SiH3CH3* → SiH2CH3* + H* on Co-precovered Co/Si-terminated CoSi(100) (20.5 Co/nm²), simulation cell of 1.17 nm² in the surface plane
functional: r2SCAN+rVV10//rev-vdW-DF2
remark: the same calculation in rev-vdW-DF2 missed its lab check on clean surfaces' barriers; the energy of spin polarization is rev-vdW-DF2's; an adsorbed state may be short-lived; only an estimate, as no saddle converged; the slab's lower magnetic state isn't used
reverse activation barrier from the separately adsorbed products: 0.73 eV

the reaction MoOCl4* → MoCl4* + O* on Mo(321) precovered with 7.2 Cl per nm², 1.11 nm² cell
functional: optB88-vdW//rev-vdW-DF2
remark: the same calculation in rev-vdW-DF2 missed its lab check on clean surfaces' barriers; the layer rearranges into a higher form than its reference, and a lower one may exist; an adsorbed state may be short-lived; it may split as it lands; further bonds break past the saddle
reverse activation barrier from the separately adsorbed products: 1.40 eV

reaction CuI* + Al* → AlI* + Cu* on Al-terminated θ-CuAl2(001) precovered with 15.7 Al per nm², simulation cell of 1.46 nm² in the surface plane
functional: RPBE//rev-vdW-DF2
remark: the surface itself rearranges; an adsorbed state may be short-lived; the barrier may be too low, as DFT didn't follow the whole path; DFT didn't follow the whole path
reverse activation barrier from the separately adsorbed products: 0.72 eV

SiH3CH3* → SiH2CH3* + H* on Ni/Si-terminated NiSi(111) with 2.6 preadsorbed PF3 per nm², simulation cell of 1.16 nm² in the surface plane
functional: RPBE//rev-vdW-DF2
remark: the layer rearranges into a higher form than its reference, and a lower one may exist
reverse activation barrier from the separately adsorbed products: 1.66 eV

reaction SiH3CH3* → CH3* + SiH3* on Si-terminated CoSi2(111) precovered with 0.7 iPr-dad per nm², 1.49 nm² cell, iPr-dad: 1,4-diisopropyl-1,4-diazabutadiene
functional: RPBE//rev-vdW-DF2
reverse activation barrier from the separately adsorbed products: 2.69 eV
transition-state energy relative to the gas-phase reactant: 2.37 eV

reaction Al(CH3)* → Al* + CH3* on Al/Rh-terminated RhAl(110) precovered with 5.9 Al(CH3) per nm², simulation cell of 1.01 nm² in the surface plane
functional: rev-vdW-DF2
remark: this method missed its lab check on clean surfaces' barriers; the layer rearranges into a higher form than its reference, and a lower one may exist; the barrier may be too high, as the path starts above the reactants' lowest state; the saddle has no imaginary mode on a rigid slab
reverse activation barrier from the separately adsorbed products: 0.15 eV

NiCl2* decomposition to NiCl* + Cl* over Al/Ni-terminated NiAl(110) with 22.4 atoms/nm² of predeposited nickel, simulation cell of 0.94 nm² in the surface plane
functional: RPBE//rev-vdW-DF2
remark: the surface itself rearranges; the layer rearranges into a higher form than its reference, and a lower one may exist; an adsorbed state may be short-lived; the layer rearranges into a lower form than its reference; the saddle has no imaginary mode on a rigid slab; the program warned about an electronic state; the saddle is mainly another motion than the bond's breaking
reverse activation barrier from the separately adsorbed products: 1.35 eV

Ti–Br bond cleavage in TiBr* on Al-terminated Al3Ti(110) precovered to 5.7 Al(CH3) per nm², simulation cell of 1.4 nm² in the surface plane
functional: RPBE//rev-vdW-DF2
remark: the layer rearranges into a lower form than its reference; an adsorbed state may be short-lived; the layer has a lower arrangement that the search missed; the barrier may be too high, as the path starts above the reactants' lowest state; the saddle has no imaginary mode on a rigid slab; counts from the reactant's rearranged layer; the top may be too high, as its layer is in a higher form than the reactant's; the search may have missed a lower arrangement of the layer
reverse activation barrier from the separately adsorbed products: 1.19 eV

the reaction SiH3N(CH3)2* → N(CH3)2* + SiH3* on Ru/Si-terminated CsCl-type RuSi(110) precovered with 14.4 Si per nm², 0.97 nm² cell
functional: RPBE//rev-vdW-DF2
remark: the surface itself rearranges
reverse activation barrier from the separately adsorbed products: 1.44 eV

the reaction CH3CH2OH* → CH3CHOH* + H* on Ir(111) precovered with 2.9 CH2CHCH2 per nm², 1.03 nm² cell
functional: RPBE//rev-vdW-DF2
reverse activation barrier from the separately adsorbed products: 0.85 eV

the reaction SiH4* + F* → SiH3* + HF* on Si-terminated Mo3Si(110) precovered with 17.7 F per nm², 1.35 nm² cell
functional: rev-vdW-DF2
remark: this method missed its lab check on clean surfaces' barriers; the surface itself rearranges; the layer rearranges into a higher form than its reference, and a lower one may exist; only an estimate, as no saddle converged
reverse activation barrier from the separately adsorbed products: 1.23 eV

the reaction SiH2Cl2* → SiH2Cl* + Cl* on Si-terminated PtSi(011) (axes b < a < c) precovered with 6.3 Cl per nm², 1.58 nm² cell
functional: optB88-vdW//rev-vdW-DF2
remark: the same calculation in rev-vdW-DF2 missed its lab check on clean surfaces' barriers; the layer rearranges into a higher form than its reference, and a lower one may exist; the surface itself rearranges; the barrier may be too high, as the path starts above the reactants' lowest state
reverse activation barrier from the separately adsorbed products: 1.68 eV

the reaction Si3H8* → SiH3SiH2* + SiH3* on Si-terminated tetragonal MoSi2(112) precovered with 6.5 Br per nm², 1.24 nm² cell
functional: r2SCAN+rVV10//rev-vdW-DF2
remark: the same calculation in rev-vdW-DF2 missed its lab check on clean surfaces' barriers; the surface itself rearranges; the layer rearranges into a higher form than its reference, and a lower one may exist; the layer has a lower arrangement that the search missed; the barrier may be too high, as the path starts above the reactants' lowest state
reverse activation barrier from the separately adsorbed products: 1.80 eV

the reaction Al(CH3)2Cl* → Al(CH3)2* + Cl* on Al/Co-terminated CoAl(110) precovered with 14.3 Al per nm², 0.91 nm² cell
functional: RPBE//rev-vdW-DF2
remark: an adsorbed state may be short-lived; further bonds break past the saddle
reverse activation barrier from the separately adsorbed products: 0.13 eV

SiH2I2* → SiH2I* + I* over Ni-terminated δ-Ni2Si(100) (axes b < a < c) in the presence of 13.4 Si per nm², simulation cell of 1.05 nm² in the surface plane
functional: RPBE//rev-vdW-DF2
remark: the surface itself rearranges; the saddle is mainly another motion than the bond's breaking
reverse activation barrier from the separately adsorbed products: 1.88 eV
transition-state energy relative to the gas-phase reactant: 0.64 eV

reaction O2* → 2 O* on Ru(10-15) precovered with 0.6 cymene per nm², 1.69 nm² cell, cymene: p-cymene
functional: RPBE//rev-vdW-DF2
remark: the search may have missed a lower arrangement of the layer
reverse activation barrier from the separately adsorbed products: 3.72 eV